SrGe₂Cl₆ in C2/m / HSE06 / calculated minimum direct energy gap 3.990 eV
Li₂TlGaS₄ in I4̄, lattice fixed to that of Li₂TlGaSe₄ / GW (G0W0@PBEsol) / calculated minimum direct energy gap 2.597 eV